[DD-r²SCAN] 4H-silicon carbide, C interstitial paired with a C interstitial, N↑ − N↓ equivalent to 1 μB at q = +1 and 0 μB at q = 0 (remark: such barriers missed their lab check, and real ones can be far lower): classical capture barrier from the configuration-coordinate curves (electron capture at charge +1) = 2.11 eV, Marcus capture barrier (electron capture at charge +1) = 2.31 eV, classical capture barrier from the configuration-coordinate curves (hole capture at charge 0) = 0.15 eV, Marcus capture barrier (hole capture at charge 0) = 0.09 eV
[optB86b-vdW on r²SCAN geometries] molybdenum monocarbide (P-6m2, No. 187), Be at the C position, chemical-potential range limited by precipitation of the pure elements or by vacancies forming spontaneously, without other compounds as competing phases (remark: not checked against measurements): solution energy (Mo-rich, Be from bulk Be) = 2.61 eV, solution energy (C-rich, Be from bulk Be) = 3.06 eV
[spin-polarized r²SCAN+rVV10 on geometries relaxed without spin] parallel-plate capacitor of wurtzite-type Al0.67Sc0.33N(0001) with both Pt(111) plates grounded, 8 cation planes thick, ordered alloy with zigzag chains of the rarer cation, fcc Pt strained to fit the film, abrupt single-domain model, polarized from bottom to top, with one added H atom in the bottom electrode, one per 55 Å², neutral cell (remark: not checked against measurements): formation energy of the added H (relative to H2 at 0 K, uncorrected) = 0.26 eV
[r2SCAN] V_Si near the interface of SiO2 on a strain-relaxed Si0.5Ge0.5(001) substrate, at a depth of 3.3 Å in the Si0.5Ge0.5 from interface 2, with 2 Ge + 2 Si as nearest neighbors (remark: one site in one model; a nearby site is lower; a lower state of another sort isn't counted; the same calculation in HSE06 missed its lab check): transition level above valence band of Si0.5Ge0.5 (-1/-2) = 0.59 eV
[optB88-vdW//rev-vdW-DF2] reaction PtO(MeCp)* → PtO* + (MeCp)* on Pt(111) (remark: the same calculation in rev-vdW-DF2 missed its lab check; an adsorbate's ring lies on the surface, and has nearly left its metal; the barrier may be far too high, as the path may not begin at the reactant's lowest pose): activation barrier from the adsorbed reactant = 0.64 eV
[r²SCAN+rVV10] α-cristobalite SiO2(101) with 4.9 single silanols per nm², band of the Si-O stretch of O bonded to Hf and Si (mixed with the Hf-O stretch of O bonded to Hf and Si; one mode per cell) at the reacting site after the step O-HfCl3* + tBuOH → O-HfCl2(OtBu)* + HCl (earlier: HfCl4 binds at O-H and loses Cl as HCl), 1.6 nm² cell (remark: the product may have lower forms): mean length of the stretching bonds = 1.613 Å, Cartesian force constant between the bond's two atoms (along the bond) = 24.8 eV/Å², share of the named motion in the band = 41 %
[r²SCAN with semicore states] amorphous In-Ga oxide (In:Ga = 1:5), O atom (bonded to 3 Ga at 1.81 to 1.91 Å), defect-free, quenched sample 6 (remark: such values missed their lab check; a learned potential made the glass): quadrupole coupling C_Q of ¹⁷O = 4.95 MHz
[HISS] O interstitial near the amorphous Al2O3/amorphous SiO2 interface, charge-dependent bonding (+1: 2 Al + 1 O, -2: 3 Al), 4.7 Å within a-Al2O3 from interface 1 (remark: one site in one model; includes a wider rearrangement of the stack; not converged with the cell's size; its depth differs with its charge; the same calculation in HSE06 missed its lab check): effective correlation energy U (charge 0) = 2.61 eV
[optB88-vdW//rev-vdW-DF2] reaction Ni(CH2CHCH2)(Cp)* → Ni(cyclo[CCHCHCHCH])(CH2CHCH2)* + H* on Ni-terminated δ-Ni2Si(100) (axes b < a < c) precovered with 4.8 I per nm², cell cross-section 1.05 nm^2 (remark: the same calculation in rev-vdW-DF2 missed its lab check on clean surfaces' barriers; the layer rearranges into a higher form than its reference, and a lower one may exist; it binds differently on the clean surface): energy of the transition state less that on the clean surface, both relative to the gas = 2.44 eV
[detailed balance with unit sticking on optB88-vdW//rev-vdW-DF2] CH3C(O)CHCCH2 on Al/Ru-terminated RuAl(110) (remark: the same calculation in rev-vdW-DF2 missed its lab check on binding energies): log10 of the desorption rate constant in s⁻¹ (200 °C) = -13.6, log10 of the desorption rate constant in s⁻¹ (300 °C) = -7.8, log10 of the desorption rate constant in s⁻¹ (400 °C) = -3.8
[LAK on r²SCAN geometries] a-In-Ga-O (cation ratio In:Ga = 1:1), In atom (bonded to 5 O; 3.73 Å from the defect) at an O vacancy holding two H (charge 0; as two H on metals; the missing O was bonded to 2 In and 1 Ga; nearest metals Ga at 1.7 Å, In at 2.2 Å, In at 2.2 Å, In at 3.6 Å and Ga at 3.7 Å) (remark: such values missed their lab check, which had only other elements; a learned potential made the glass; the sign means little, as η is near 1): quadrupole coupling C_Q of ¹¹⁵In = 227 MHz
[r²SCAN+rVV10] single Cs atom on freestanding 1T-HfSe2 monolayer with two Se vacancies at nearest sites on opposite faces, TS for passing through the sheet: distance from the sheet's mid-plane = 0.08 Å, Bader charge of Cs = 0.72 e, shortest Cs-Se distance = 3.29 Å, shortest Cs-Hf distance = 3.43 Å, deformation energy of the sheet = 2.24 eV
[r2SCAN] a-InGaZnO (In:Ga:Zn = 2:1:1), O atom (bonded to 1 In, 1 Ga and 1 Zn; 3.65 Å from the defect) at interstitial H (charge +1; as a hydroxyl; nearest metals Ga at 2.4 Å, Ga at 2.6 Å, Ga at 2.8 Å, In at 3.1 Å and Zn at 3.1 Å) (remark: such values missed their lab check; a learned potential made the glass): quadrupole coupling C_Q of ¹⁷O = 5.38 MHz, field-gradient asymmetry η = 0.55
[HSE06 on r²SCAN geometries] Sc-doped InGaZnO4 (R3m, 11.1% of Zn sites substituted, 1.4×10²¹ cm⁻³), Ga and Zn ordered into separate layers, periodic impurities in the neutral charge state, lattice vectors from r2SCAN before doping, SOC off (remark: this method missed its lab check): rise of the absorption edge (undoped host with as many electrons in rigid bands) = 1.341 eV, optical effective mass (undoped host with as many electrons in rigid bands) = 0.455 m_e, unscreened plasma energy (undoped host with as many electrons in rigid bands) = 2.03 eV
[rev-vdW-DF2] bare Al(111) surface, ordered monolayer of the carboxylic acid C11H5F17O2 (R-COOH → RCOO* + ½ H2, R = 1H,1H,2H,2H-perfluorodecyl), 2.9 molecules/nm², 1 per cell (remark: this kind of calculation missed its lab check; such changes were mostly too negative; a thicker slab binds a little more weakly): change in work function on coating = 0.30 eV
[ωB97M-V//ωB97X-D3(BJ)] gas-phase protonolysis Al(CH3CH(CH3)O)(CH3)2 + CH3CH2OH → Al(CH3CH(CH3)O)(CH3CH2O)(CH3) + CH4: reaction enthalpy at 298 K = -140.1 kJ/mol, Gibbs energy of reaction at 100 °C and 1 bar = -123.4 kJ/mol, Gibbs energy of reaction at 200 °C and 1 bar = -118.3 kJ/mol, Gibbs energy of reaction at 300 °C and 1 bar = -113.1 kJ/mol, Gibbs energy of reaction at 400 °C and 1 bar = -107.6 kJ/mol
[LDA] a bilayer of GaSe-type GaInS2 (S-Ga-In-S from the bottom) on SnS2 sliding from AbC AbbA to AbC BccB stacking, sites lettered from the bottom, anions in capitals, strained to a common lattice (remark: not checked against measurements): lattice constant = 3.640 Å, change in the electrostatic potential step (vacuum above minus below) = 9.0 mV, switchable 2D polarization (half the magnitude of the change in the vertical dipole per area) = 0.040 pC/m, sliding barrier (out of AbC AbbA stacking) = 19.86 meV per unit cell, sliding barrier per area (out of AbC AbbA stacking) = 1.731 meV/Å², sliding barrier (out of AbC BccB stacking) = 17.88 meV per unit cell
[r2SCAN] copper at the coincidence-lattice interface of rhodium (111) with the nitrogen-terminated (0001) face of WC-type TaN, 1 solute per 1.00 nm², 16:13 surface unit cell match, twist angle 13.9°, TaN strain 1.5% and 1.5% (remark: not checked against measurements; an idealized interface, with no sites tried inside the TaN; the host has moments that may be an artifact; the fracture surfaces are metastable): free-surface segregation energy from a substitutional site in bulk Rh (negative if bound) (solute on the Rh fracture surface) = -0.38 eV
[PBEsol ΔSCF on r²SCAN+rVV10 geometries] hydroxylated monoclinic HfO2(-111), with 2.3 terminal OH, 2.3 bridging OH and 2.3 H2O per nm², S atom (in SH; bonded to H, and to Hf of the surface; accepting 2 H bonds from O) of reacted H2S (split into SH (on Hf) and H (on O)), coverage 0.76 per nm² (remark: its lab check passed, but had no case like this; other products may be lower): core-level S 2p3/2 binding energy (from the vacuum level of the adsorbate-free surface, calibrated to one measured line) = 166.40 eV
[LAK on r²SCAN geometries] amorphous In-Ga-Zn oxide (In:Ga:Zn = 3:2:1), O atom (neighbours Ga at 1.83 Å (which has 4 O), In at 2.10 Å (6 O), In at 2.13 Å (6 O); 2.52 Å from the defect) at interstitial H (charge -1; as H on metal; nearest metals Ga at 1.7 Å, Zn at 1.7 Å, Ga at 2.4 Å, In at 2.9 Å and In at 2.9 Å) (remark: such values missed their lab check; a learned potential made the glass; usually not the lowest form at this charge): quadrupole coupling C_Q of ¹⁷O = 4.52 MHz, field-gradient asymmetry η = 0.79
[optB88-vdW//rev-vdW-DF2] reaction Mo((CH3)3CN)2Cl2* → Mo((CH3)3CN)2Cl* + Cl* on Mo(110) precovered with 14.3 Zn per nm², cell cross-section 1.75 nm^2 (remark: the same calculation in rev-vdW-DF2 missed its lab check on clean surfaces' barriers): energy of the transition state relative to the gas-phase reactant = -1.59 eV
[TASK on r²SCAN geometries] InSb (space group F-43m) doped with 9.0×10²⁰ cm⁻³ Cd occupying 6.25% of the In sublattice, without spin-orbit coupling, r2SCAN+rVV10 cell size and shape kept as before doping, periodically spaced neutral dopants (remark: not checked against measurements): Fermi level below the valence band edge (undoped host with as many holes in jellium) = 0.322 eV
[HISS] amorphous gallium zinc oxide (1:1 Ga:Zn) with one O replaced by Cl, on a threefold-coordinated O site with Ga (1.83, 1.88 Å) and Zn (1.99 Å) neighbors in the pristine host (remark: a learned potential made the glass; not checked against measurements; one site in one model; includes a lasting rearrangement of the glass): Fermi level, counted upwards from the conduction band minimum, at which the ion takes two electrons and parts into a neutral O vacancy and a distant ion (charge +1) = 0.17 eV
[HSE06] c-boron nitride, Br at the N position, each chemical potential set to the energy per atom of the pure element (remark: not checked against measurements): formation energy with Fermi level in mid gap = 12.26 eV, most stable charge with Fermi level in mid gap = 2 e, formation energy with Fermi level at valence band top (charge +2) = 6.47 eV, formation energy with Fermi level at valence band top (charge +1) = 11.02 eV, formation energy with Fermi level at valence band top (charge 0) = 16.02 eV, formation energy with Fermi level at valence band top (charge -1) = 21.68 eV
[rev-vdW-DF2] bare Ta(110) surface, ordered monolayer of the amine C12H27N (R-NH2 → RNH2*, R = dodecyl), 4.35 molecules/nm², 1 per cell (remark: this kind of calculation missed its lab check): monolayer thickness (from the uncoated surface's top atom to the molecules', not counting H) = 15.2 Å
[r²SCAN+rVV10//rev-vdW-DF2] reaction ZrCl4(g) + 13/6 [AlCl3]2(g) + 13/2 H2(g) → ZrAl3(s) + 4/3 AlCl3(g) + 13 HCl(g) (remark: this method missed its lab check, putting depositions too far uphill): electronic reaction energy = 16.16 eV, reaction free energy with each gas at 1 bar (200 °C) = 12.83 eV, reaction free energy with each gas at 1 bar (300 °C) = 12.14 eV, reaction free energy with each gas at 1 bar (400 °C) = 11.48 eV
[r²SCAN on r²SCAN+rVV10 geometries] hydroxylated bixbyite Y2O3(111), with 3.1 bridging OH per nm², C atom (in C5HF6O2; bonded to 3 F and C; one of 2 alike) of reacted hexafluoroacetylacetone (enol) (split into C5HF6O2 (on Y) and H (on O)), coverage 0.52 per nm² (remark: other products may be lower; less sure, as electrons probably drifted into a level that the hole pulls down): Bader charge of C (with the core hole, counting its charge) = 0.90 e, adsorbate's gain of Bader electrons with the core hole (which overstates the charge transfer) = 0.12
[HSE06] magnesia, Zn at the Mg position, charge +1, spin 1/2, about D2h symmetry, nucleus: O with 5 Mg at 2.09 to 2.11 Å and 1 Zn at 2.13 Å, 2.94 Å from the atom with the most spin, mean of 2 alike: principal ¹⁷O hyperfine value (smallest in size) = -1.56 MHz, principal ¹⁷O hyperfine value (middle in size) = 6.66 MHz, principal ¹⁷O hyperfine value (largest in size) = 6.68 MHz, core-polarization part of the isotropic ¹⁷O hyperfine coupling = 1.89 MHz
[rev-vdW-DF2//r²SCAN+rVV10] β-Si3N4(0001) slab capped with 6.0 NH2/nm² and 6.0 NH/nm², etch step (*N)2SiF2 + HCl(g) + NH3(g) → (*N)SiClF2 + *NH + NH3(g) (HCl breaking the Si-N back bond, with NH3 as the proton's relay; once the site has reacted with 1 HF; the site also has a dative bond to *NH2), supercell cross-section 1.50 nm² (remark: not checked against measurements; a better way to the gas may need less; other bonds change too): desorption energy of the gaseous product = -0.05 eV
[r2SCAN] a-InGaZnO (In:Ga:Zn = 1:3:2), H atom (neighbours Ga at 1.82 Å (which has 4 O), In at 2.10 Å (5 O); nearest O at 2.35 and 2.55 Å) at interstitial H (charge -1; as H on metal; nearest metals Ga at 1.8 Å, In at 2.1 Å, Ga at 2.5 Å, Zn at 2.6 Å and Ga at 2.6 Å) (remark: such values missed their lab check, which had only other elements; a learned potential made the glass; usually not the lowest form at this charge): quadrupole coupling C_Q of ²H = 0.023 MHz, field-gradient asymmetry η = 0.80
[HSE06] zirconium orthosilicate (I41/amd, No. 141), Y at the Zr position paired with an O vacancy, charge 0, spin 1/2, about Cs symmetry, nucleus: Y with 7 O at 2.17 to 2.37 Å, part of the defect, 3.7 Å from the atom with the most spin (remark: this charge is never the stable one; the isotropic part lacks core polarization): principal ⁸⁹Y hyperfine value (smallest in size) = -7.22 MHz, principal ⁸⁹Y hyperfine value (middle in size) = -7.48 MHz, principal ⁸⁹Y hyperfine value (largest in size) = -13.9 MHz
[LC-ωPBE-D3(BJ)/SMD//B3LYP-D4] the aqueous cleavage of the Si-P bond of SiF3-PH2 (a cluster model of phosphorus-doped silicon) by water, 3 further explicit waters, in pure water, associative path (remark: this method missed its lab check; no saddle was found, so a constrained structure stands in for it): Gibbs energy of the first transition state relative to the separated reactants (Si-O forms, 25 °C) = 26.6 kJ/mol, Gibbs energy of the fourth transition state relative to the separated reactants (Si-O forms, 25 °C) = 0.9 kJ/mol